- WMo2Hf3N6 [R32]: DFT-r2SCAN (remark: doubtful: the cell and its end members may not have kept one structure) ΔH_mix relative to HfWN2 (P-6m2) and HfMoN2 (P-6m2) -7.996 meV/atom
- W2MoHf3N6 [R32]: DFT-r2SCAN (remark: doubtful: the cell and its end members may not have kept one structure) ΔH_mix relative to HfWN2 (P-6m2) and HfMoN2 (P-6m2) -7.263 meV/atom